DFT results

With PET-OMat-S (machine-learned potential), we obtain for MoTi2C2Si (P-6m2) a ΔH_f of -0.67 eV atom⁻¹.